| Formula | Symmetry | System | Theory | Remark | Formation energy [eV/atom] |
|---|---|---|---|---|---|
| HfSi3C2Ge2 | Cm | - | DFT-LDA | - | 0.00 |
| Ge2Bi2Te | - | sheet | MACE-MPA-0 (machine-learned potential) | - | 0.26 |
| PbSn | I-4m2 | - | PET-MAD-S 1.6 (machine-learned potential) | - | 0.13 |
| trigonal Ge1 Sn2 Te3 | P-3m1 | - | DFT (PBE) | - | -0.21 |
| hexagonal Mg1 O6 Sc2 Sn1 | P-6m2 | - | MACE-MPA-0+D3(BJ) (machine-learned potential) | - | -2.84 |
| CuPt-ordered GaP0.5As0.5 | R3m | - | MS2 | doubtful: it includes the strain energy of another functional's geometry | -0.37 |
| cubic Co3 N1 Tl1 | Pm-3m | spin-polarized, FM | DFT (PBEsol) | - | 0.04 |
| rhombohedral Ni3 Pt1 Zn4 | R3 | - | PET-OMat-S (machine-learned potential) | - | -0.21 |
| tetragonal ordered HgTe0.25Se0.5S0.25 | P-42m | - | DFT (PBEsol) | - | -0.16 |
| Ru4Ge3Sn | R3 | - | PET-MAD-S 1.6+D3(BJ) (machine-learned potential) | - | -0.21 |
| orthorhombic As6 Ga5 In1 | Pmm2 | - | DFT (PBEsol) | - | -0.29 |
| WSeTe | P-6m2 | - | rev-vdW-DF2 | - | -0.27 |